We ran r2SCAN on neutral selenium on the molybdenum site (Se$_\text{Mo}$) in MoS$_2$Se$_2$Ti (No. 156) (24-atom cell) and found that its electronic DOS in a window of about ±0.4 eV centered on the Fermi energy is 0.377 states/eV per atom.
When selenium replacing nitrogen (Se$_\text{N}$) in Ga$_4$NP$_3$ (No. 215) (1 in 4) is calculated with PBE, the electronic DOS in a window of about ±0.4 eV centered on the Fermi energy is 0.083 states/eV per atom.
When AlN$_2$Ni$_6$Tl (No. 123) is calculated with PBEsol, the electronic DOS in a window of about ±0.4 eV centered on the Fermi energy is 0.559 states/eV per atom, the Voigt–Reuss–Hill shear modulus is 65.11 GPa, the Young's modulus E in the Hill approximation is 176.8 GPa, the elastic constant C$_{11}$ is 331.7 GPa, the elastic constant C$_{12}$ is 150.0 GPa and the elastic constant C$_{13}$ is 151.1 GPa.
We ran PBE on FeNiP (No. 189) and found that its electronic DOS in a window of about ±0.4 eV centered on the Fermi energy is 0.660 states/eV per atom, its spin polarisation near the Fermi level is -51.25 % and its largest atomic spin magnetic moment is 1.401 μB.
When oxygen replacing nitrogen (O$_\text{N}$) (next to 6 Nb) in N$_4$Nb$_3$Ta (No. 187) (25% O) is calculated with PW91, the electronic DOS in a window of about ±0.4 eV centered on the Fermi energy is 0.371 states/eV per atom.
We ran r2SCAN+SOC on a Hg atom occupying an Al lattice site (next to 8 Al, 1 Nb, 1 Ti and 2 W) in orthorhombic Ti-Nb-W-Al compound TiNbW2Al12 (Fmmm, #69) (1 out of 24) (remark: doubtful: the average over energy may be far from the value at the Fermi level itself, and can even change the other way) and found that its electronic DOS in a window of about ±0.4 eV centered on the Fermi energy is 0.250 states/eV per atom.
When a neutral native titanium interstitial (Ti$_\text{i}$) in H$_2$TiZr (No. 47) (32-atom cell) is calculated with AM05, the electronic DOS in a window of about ±0.4 eV centered on the Fermi energy is 0.637 states/eV per atom.
When a neutral N interstitial in ε-Ti2N (P42/mnm) (24-atom cell) is calculated with PBEsol, the electronic DOS in a window of about ±0.4 eV centered on the Fermi energy is 0.461 states/eV per atom.
When CPbSiSn (No. 8) is calculated with PBE (remark: doubtful), the electronic DOS in a window of about ±0.4 eV centered on the Fermi energy is 0.332 states/eV per atom.
We ran LDA on CSi$_3$ (No. 166) and found that its electronic DOS in a window of about ±0.4 eV centered on the Fermi energy is 0.189 states/eV per atom.
We ran LDA on As$_2$Ga$_2$InSb (No. 156) (remark: doubtful) and found that its electronic DOS in a window of about ±0.4 eV centered on the Fermi energy is 0.046 states/eV per atom.
We ran rSCAN on sulfur replacing boron (S$_\text{B}$) in AlB2-type B$_2$Y (1 in 16) and found that its electronic DOS in a window of about ±0.4 eV centered on the Fermi energy is 0.264 states/eV per atom.
When hafnium replacing thorium (Hf$_\text{Th}$) (16-fold site) in PuNi3-type Fe$_3$Th (11.1% Hf) is calculated with PBEsol, the electronic DOS in a window of about ±0.4 eV centered on the Fermi energy is 1.207 states/eV per atom, the spin polarisation near the Fermi level is -36.61 %, the net spin magnetic moment per cell is 48.58 μB and the largest atomic spin magnetic moment is 2.194 μB.
We ran r2SCAN on CGeSi$_6$ (No. 146) and found that its electronic DOS in a window of about ±0.4 eV centered on the Fermi energy is 0.120 states/eV per atom.
We ran vdW-DF-cx on arsenic replacing sulfur (As$_\text{S}$) (site 3 of 3) in MoS$_3$SeTa (No. 156) (16.7% As) (remark: doubtful: the average over energy may be far from the value at the Fermi level itself, and can even change the other way) and found that its electronic DOS in a window of about ±0.4 eV centered on the Fermi energy is 0.390 states/eV per atom.
We ran PBEsol on AsNi$_2$P (No. 12) and found that its electronic DOS in a window of about ±0.4 eV centered on the Fermi energy is 0.491 states/eV per atom.